compound & symmetry & method & remark & conduction-band effective mass [m_e] \\
\hline
Na2HfWO6 & R-3 & DFT (PBEsol) & doubtful & 0.51 \\
InGa2AlSb4 & R3m & r²SCAN+D3(BJ)-ATM & doubtful: the gap is so narrow that the bands may be inverted & 0.03 \\
monoclinic Zn₃AsI₃ & Pm, no. 6 & DFT (PBEsol) & - & 0.14 \\
monoclinic ordered CuBS₀.₅Te₁.₅ & C2, no. 5 & DFT (LDA) & - & 0.38 \\
cubic Li-Nb-Rh-Tl compound LiNbRhTl & F4̄3m, no. 216 & MS-B86bl & - & 0.37 \\
monoclinic MgZn₅Te₂Se₄ & Cm, no. 8 & r²SCAN+D3(BJ) & - & 0.13 \\
tetragonal ordered Mg₀.₅Zn₀.₂₅Cd₀.₂₅Te & I4̄, no. 82 & DFT (r2SCAN) & - & 0.16 \\
hexagonal MgCdZnSe₃ (magnesium cadmium zinc selenide) & P6₃mc, no. 186 & r²SCAN+rVV10 & - & 0.14 \\
NaO2Cl & Cmcm & r²SCAN+D4 & - & 1.20 \\
tetragonal Rb₃AuI₂ (rubidium gold iodide) & I4/mmm, no. 139 & r²SCAN-L & - & 0.63 \\
rhombohedral KNa₂Sb (potassium sodium antimonide) & R3m, no. 160 & OFR2 & - & 0.11 \\
PbMgSSe & C2/m & vdW-DF2 & doubtful & 0.35 \\
monoclinic SnPtS₃Se & Cm, no. 8 & r²SCAN+D3(BJ) & - & 0.47 \\
tetragonal LiLa₂CuO₂Se₂ & P4̄m2, no. 115 & DFT (r2SCAN) & - & 0.51 \\
tetragonal CsMg₄P₃ (cesium magnesium phosphide) & P4/mmm, no. 123 & DFT (r2SCAN) & - & 0.36 \\
rhombohedral ordered Mg₀.₅Cd₀.₂₅Zn₀.₂₅O & R3̄m, no. 166 & v2-sregTM & - & 0.27 \\